Calculated properties

Crystal & Space group & Method & Remark & Mixing enthalpy with respect to P21/m Ge$_{2}$SbSe$_{3}$ and P21/m Ge$_{2}$SbTe$_{3}$ [meV atom⁻¹] \\
\hline
Ge2SbTeSe2 & Pm & MACE-MPA-0 (machine-learned potential) & doubtful: it includes the strain energy of another functional's geometry & 5.070 \\